DFT results

With ωB97X-D3(BJ), we obtain for the gas-phase oxidative addition RhCp + H2O → RhHCp(OH) a O-H distance (broken bond, in the product) of 2.42 Å, a O-H Mayer bond order (broken bond, in the product) of 0.03, a Rh-O distance (new bond in the product) of 1.90 Å, a Rh-O Mayer bond order (new bond in the product) of 0.91, a Rh-H distance (new bond in the product) of 1.57 Å and a Rh-H Mayer bond order (new bond in the product) of 0.92. With optB88-vdW//rev-vdW-DF2, we obtain for scission of surface-bound CHCCHCC into surface-bound CCHCC and CH on Ru(0001) (remark: the same calculation in rev-vdW-DF2 missed its lab check) an activation barrier from the adsorbed reactant of 1.25 eV. With harmonic transition-state theory on optB88-vdW//rev-vdW-DF2, we obtain for CH3CH2CH3(ads) → CH3CH2CH2(ads) + H(ads) on HfSi(210) (Si termination, b < c < a setting) (remark: the same calculation in rev-vdW-DF2 missed its lab check on barriers) a log10 of the forward rate constant in s⁻¹ (200 °C) of 1.5, a log10 of the forward rate constant in s⁻¹ (300 °C) of 3.3, a log10 of the forward rate constant in s⁻¹ (400 °C) of 4.6, a log10 of the backward rate constant in s⁻¹ (300 °C, per site at unit coverages) of 8.7 and a log10 of the reaction probability per collision from the gas (300 °C) of -7.8. Calculations on an inhibitor layer of (dimethylamino)trimethylsilane (bound by SiMe3(NMe2) + H* → SiC3H9* + C2H7N) on NH2/OH/NH-terminated amorphous Si2N2O (1.7, 3.4 and 3.4 groups/nm², respectively) (1.18 nm² cell) with r2SCAN+rVV10 (remark: this method missed its lab check on layers' densities and losses; one patch of a glass that a learned potential made; the slab has a lower form) yield a reaction energy per added molecule (from 0 to 0.8 per nm²) of -1.01 eV, a reaction energy per added molecule (from 0.8 to 1.7 per nm²) of -0.84 eV, a reaction energy per added molecule (from 1.7 to 2.5 per nm²) of -0.45 eV and a reaction energy per added molecule (from 2.5 to 3.4 per nm²) of 0.16 eV. With r2SCAN+rVV10, we obtain for the reaction Si-CH3 + H2 → Si-H + CH4 of one molecule with one Si-CH3 bond in organosilicate glass (SiCOH) with one methyl group to three Si (modelled as Si30C10O55H30) (at one 1.83 Å bond picked for a low product, with the attacked Si bonded to 3 O and 1 C, and the leaving C to 3 H and 1 Si at angles of 110°, 111° and 112° to the bond) (remark: this method missed its lab check on reaction energies; the glass is a bond-switching model) a reaction energy (from the free gas and the empty glass, with the by-product removed to the gas, negative if favourable) of -0.12 eV. With rev-vdW-DF2, we obtain for the band of the rock of NH2 bonded to Si (one mode per cell) at the reacting site after the step NH3(g) → NH2* + H* (at two bonded surface atoms (bare Si and bare Si)) on otherwise H-covered Si(110) (1.3 nm² cell) (remark: not checked against measurements; the product may have lower forms) an infrared intensity (per cell, field normal to the surface) of 0.0 km/mol. With B3LYP-D4/C-PCM, we obtain for the first transition state in the aqueous oxidation of the Si-H bond of Si(SiH3)F2-H (a cluster model of silicon) by peracetic acid (3 further explicit waters, etchant at 1 mol/L, multistep oxidation; at this point: Si-O forms and H transfer) a Si-H distance (bond to the leaving group) of 1.477 Å, a magnitude of the imaginary frequency of 423 cm-1, a Si-O distance (forming bond) of 2.080 Å and an angle between the forming bond and the bond to the leaving group of 77 degrees. With r2SCAN+rVV10 on rescaled r2SCAN geometries, we obtain for B bound to the Si vacancy in TiSi2 [Fddd, orthorhombic] (B next to 3 Si and 3 Ti, including the vacancy's formation, B taken from α-rhombohedral B, removed Si referred to the pure element) (remark: not checked against measurements) a solution energy (without zero-point energy) of 1.87 eV. With DFT (r2SCAN), we obtain for the (31-41) twinning boundary in Re (hcp) a shortest Re-Re distance of 2.45 Å. With r2SCAN+rVV10, we obtain for an isolated Cu adatom on Cu(111) with 0.25 ML of Ge substituted into the surface layer (remark: the added element's arrangement is assumed) a distance to the nearest Cu atom (at the easiest hop's saddle) of 2.28 Å, a height above the clean surface's outermost atom (at the easiest hop's saddle) of 1.59 Å, a Bader charge (at the easiest hop's saddle) of 0.06 e and a magnitude of its Hirshfeld spin moment (at the easiest hop's saddle) of 0.00 μB. Calculations on an H atom (neighbours Ga at 1.58 Å (which has 4 O), Ga at 1.99 Å (4 O); nearest O at 2.18 and 2.37 Å; H at 2.09 Å) at an O vacancy holding two H (charge 0; as two H on metals; the missing O was bonded to 3 Ga; nearest metals Ga at 2.0 Å, Ga at 2.0 Å, Ga at 2.5 Å, Ga at 3.2 Å and Ga at 3.6 Å) in amorphous In-Ga oxide (In:Ga = 1:5) with DFT (r2SCAN) (remark: such values missed their lab check, which had only other elements; a learned potential made the glass) yield a quadrupole coupling C_Q of ²H of 0.092 MHz and a field-gradient asymmetry η of 0.01. Calculations on an Al atom (bonded to 2 C and 2 Cl; one of 2 alike) of gaseous chlorodimethylaluminium dimer ([AlMe2Cl]2) (isolated molecule) with r2SCAN ΔSCF on r2SCAN+rVV10 geometries (remark: its lab check passed, but lacked some of these elements) yield a core-level Al 2p3/2 binding-energy shift (relative to Al bonded to 3 Cl in gaseous AlCl3) of -2.56 eV, an initial-state part of the Al 2p3/2 shift (relative to Al bonded to 3 Cl in gaseous AlCl3) of -2.33 eV and a final-state (screening) part of the Al 2p3/2 shift (relative to Al bonded to 3 Cl in gaseous AlCl3) of -0.23 eV.